Computed values

When a Zn atom (bonded to 4 O at 1.89 to 2.06 Å) in amorphous InGaZnO4 of low density (5.53 g/cm³) (defect-free, quenched sample 4) is calculated with HSE06 on r²SCAN geometries (remark: such values missed their lab check; a learned potential made the glass), the quadrupole coupling C_Q of ⁶⁷Zn is -22.3 MHz.